DFT results

SrScGa (P4/nmm), constrained to the SrScSn lattice / PBEsol (remark: doubtful) / phonon-limited resistivity at 300 K 109.1 μΩ cm